Computed values

According to HSE06-D3//r2SCAN+rVV10, atomic nitrogen on bare m-HfO2(001) (adsorbate density 0.95 nm^-2) (remark: not checked against measurements; the surface is metastable, as it has a lower form; a bond of the surface opens) has an adsorption energy (negative if bound) of -2.59 eV and an adsorption energy (against half a free N2 molecule) of 2.31 eV.
At the HSE06 ΔSCF level, a Ga atom (bonded to 3 N at 1.87 to 1.89 Å; 2.3 Å from the defect's centre; 1.0 Å into the GaN from the interface at the Ga face (0001) of GaN) at an O vacancy (charge +2; 1.2 Å into the amorphous SiO2 from the interface at the Ga face (0001) of GaN) in a stack of SiO2/GaN structure with polar interfaces (remark: atoms' shifts narrowly missed their lab check; one small model of the interface; atoms move off their sites) shows a core-level Ga 2p binding-energy shift (relative to the mean line inside the GaN without the defect) of 1.82 eV.
According to r2SCAN+rVV10, the reaction OctPO3H2 → C8H18O3P* + H* (by O-H scission, opening one of the surface's Si-N bonds; OctPO3H2 = octylphosphonic acid) on a-Si3N4 with an areal density of 4.3 per nm² for NH2 and 4.3 per nm² for NH (lateral cell area: 2.33 nm²) (remark: one patch of a glass that a learned potential made; the slab has a lower form) has a H-N distance at the transition state (a bond that the reaction forms) of 1.01 Å, a O-Si distance at the transition state (a bond that the reaction forms) of 1.71 Å, a O-H distance at the transition state (a bond that the reaction breaks) of 2.16 Å, a N-Si distance at the transition state (a bond that the reaction breaks) of 2.49 Å and a lower bound on the transition state's imaginary frequency of 148 cm-1.
According to r²SCAN, an In atom (bonded to 4 O and 1 H; to 5 O without the defect; 1.90 Å from the defect) at an O vacancy holding one H (charge +1; as H on metal; the missing O was bonded to 1 In and 2 Ga; nearest metals Zn at 2.0 Å, In at 2.3 Å, Ga at 2.7 Å, Ga at 3.1 Å and Ga at 3.4 Å) in amorphous indium gallium zinc oxide with an atomic ratio of In:Ga:Zn = 1:4:1 (remark: not checked against measurements; a learned potential made the glass; includes a lasting rearrangement of the glass; without the cell's charged background, about 0.2 eV higher per unit of positive charge; with the core hole its sign may differ) has an initial-state In 1s binding-energy shift (relative to its element's mean in the defect-free film) of 0.26 eV and an initial-state In 1s binding-energy shift (relative to the same atom without the defect) of 0.06 eV.
At the r2SCAN+rVV10//rev-vdW-DF2 level, SiI2N(CH3)2* → N(CH3)2* + SiI2* on TiSi2(021) (C49, Si-term., a < c < b) (remark: the same calculation in rev-vdW-DF2 missed its lab check; the saddle has no imaginary mode on a rigid slab; further bonds break past the saddle) shows an activation barrier from the adsorbed reactant of 0.41 eV.
According to scalar-relativistic PBE0, an isolated pair of neutral Ag and Te atoms (lowest electronic state found, relative to the separate atoms) (remark: not checked against measurements) has an interaction energy (0.35 Å apart) of 9124.6 eV, an interaction energy (0.4 Å apart) of 6328.0 eV, an interaction energy (0.45 Å apart) of 4591.7 eV, an interaction energy (0.5 Å apart) of 3418.0 eV, an interaction energy (0.6 Å apart) of 1942.8 eV and an interaction energy (0.7 Å apart) of 1123.2 eV.
According to ωB97M-V//ωB97X-D3(BJ), gaseous SiMe(NMe2)3 (name: tris(dimethylamino)(methyl)silane) (remark: not checked against measurements) has a vertical ionization energy of 7.97 eV and an adiabatic ionization energy of 7.29 eV.
According to DD-RSH-CAM, Ni on the B site in cubic BAs (space group F-43m) (remark: less sure for a partly filled d or f shell; this method missed its lab check) has a transition level above valence band (+1/0) of 0.13 eV, a transition level below conduction band (+1/0) of 1.67 eV, a transition level above valence band (0/-1) of 0.51 eV and a transition level below conduction band (0/-1) of 1.29 eV.